Computed values

Calculations on the gas-phase dissociative ionization e⁻ + PCl2(OEt) → PCl(OEt)⁺ + Cl + 2 e⁻ with CCSD(T)//ωB97X-D3(BJ) (remark: not checked against measurements) yield a thermochemical threshold at 0 K of 10.86 eV. Calculations on the gas-phase dissociative electron attachment e⁻ + TaCl(OEt) → TaCl + OEt⁻ with ωB97M-V//ωB97X-D3(BJ) (remark: not checked against measurements; a ground state's spin is unsure; spin-contaminated) yield a thermochemical threshold at 0 K of 3.81 eV. With PBE0-D3(BJ)//ωB97X-D3(BJ), we obtain for the production of NH₂⁻ plus GeCl by dissociative attachment of a free electron to vapor-phase GeCl(NH₂) (remark: not checked against measurements) a thermochemical threshold at 0 K of 3.14 eV. With CCSD(T)//ωB97X-D3(BJ), we obtain for I-atom loss on electron ionization of gaseous SnClI₂ (products: SnClI⁺ + I + 2 e⁻) (remark: not checked against measurements) a thermochemical threshold at 0 K of 10.07 eV.